Simulation summary

Compound  System  Functional  Al–O distance (center to ligand) [angstrom]  Narrowest O–Al–O angle [degrees]  max. bond angle O-Al-O [degrees]
gaseous Al(O2CH)3  name: tris(formato)aluminium  ωB97X-D3(BJ)  1.931  68  161